Compound, Space group, System, Theory, Remark, Result, expt.
Hf2PbBaO6, Amm2, -, DFT-PBEsol, doubtful, hole effective mass (harmonic mean over directions) 1.601 m_e, -
VGaS4, Cmmm, -, DFT-r2SCAN, doubtful, mean density of states in a window of roughly ±0.2 eV centred on E_F 0.319 states/eV per atom, -
AlSb, F-43m, [111] axis strained uniaxially by +0.5%, GW (G0W0 from PBE), "doubtful: the k-points may have missed a band edge, or a crossing of bands", calculated E_g 1.69 eV, "unstrained AlSb (cubic, F-43m): band gap 1.62 eV (298 K)"
hcp Ru, P6_3/mmc, "(11-20) biaxial strain, ε_∥ = -3.6%, ε_⊥ = 0", DFT-PBEsol, without LO-TO splitting, highest Γ-point phonon frequency 340 cm-1, -